Task: estimate the harmonic transition-state theory on r²SCAN+rVV10//rev-vdW-DF2 result for the reaction Al(Me-amd)(CH3)* → Al(CH3)* + Me-amd* on Ru(10-15) (Me-amd: N,N'-dimethylacetamidinate) (remark: the same calculation in rev-vdW-DF2 missed its lab check on barriers; no saddle, as the path falls straight to the products).
Answer: log10(k1/s⁻¹), forward step, T = 200 °C 11.8, log10(k1/s⁻¹), forward step, T = 300 °C 12.0, log10(k1/s⁻¹), forward step, T = 400 °C 12.1 and log10 kb (s⁻¹ per site, unit coverages) at 300 °C 7.1

Task: estimate the harmonic transition-state theory on RPBE//rev-vdW-DF2 result for cyclo[C(CCH)CHCHCHCHCH]* → cyclo[C(CCH)CCHCHCHCH]* + H* on Mo(110).
Answer: log10(k1/s⁻¹), forward step, T = 200 °C 3.2, log10(k1/s⁻¹), forward step, T = 300 °C 4.9, log10(k1/s⁻¹), forward step, T = 400 °C 6.2, log10 kb (s⁻¹ per site, unit coverages) at 300 °C 5.7 and log10 γ at 300 °C, γ = reaction probability per gas-surface collision 0.0